Computed values

Ta_6/h-BN monolayer, lowest-lying isomer found, unreacted with the support by r2SCAN+rVV10 (remark: this method missed its lab check) -> energy gain per atom on clustering of isolated adatoms (positive if clustering is favourable) 4.28 eV, E_(N−1) + E1 − EN (adsorbed clusters and isolated adatom) 5.32 eV, per-atom energy with the bulk metal as zero 3.22 eV, binding energy per atom relative to free atoms (positive = bound) 5.08 eV, dissociation energy into adsorbed 4-atom and 2-atom clusters 6.58 eV, dissociation energy into adsorbed 3-atom and 3-atom clusters 4.81 eV
2-atom Ru cluster on a θ-TaN(0001) slab whose next N plane is replaced entirely by NH, lowest-lying isomer found, unreacted with the support by r2SCAN+rVV10 (remark: this method missed its lab check; rests on an intact structure that is metastable against reacting with the surface; the program warned about an electronic state; the slab's magnetism may be an artefact; an idealized termination) -> energy gain per atom on clustering of isolated adatoms (positive if clustering is favourable) 0.20 eV, E_(N−1) + E1 − EN (adsorbed clusters and isolated adatom) 0.40 eV, per-atom energy with the bulk metal as zero 3.95 eV, binding energy per atom relative to free atoms (positive = bound) 2.72 eV
Ag_4 adsorbed on the (2×2) O(hcp)/Ru(0001) surface at 0.25 ML O coverage, lowest-lying isomer found, unreacted with the support by PBEsol (remark: the same calculation in r2SCAN+rVV10 missed its lab check) -> energy gain per atom on clustering of isolated adatoms (positive if clustering is favourable) 0.16 eV, E_(N−1) + E1 − EN (adsorbed clusters and isolated adatom) 0.07 eV, per-atom energy with the bulk metal as zero 0.41 eV, binding energy per atom relative to free atoms (positive = bound) 2.67 eV, dissociation energy into adsorbed 2-atom and 2-atom clusters 0.32 eV
5-atom aluminum nucleus on the clean GaN(10-10) surface, lowest-lying isomer found, unreacted with the support by r2SCAN+rVV10 (remark: this method missed its lab check) -> energy gain per atom on clustering of isolated adatoms (positive if clustering is favourable) 0.65 eV, per-atom energy with the bulk metal as zero 0.00 eV, binding energy per atom relative to free atoms (positive = bound) 3.74 eV, dissociation energy into adsorbed 3-atom and 2-atom clusters 1.34 eV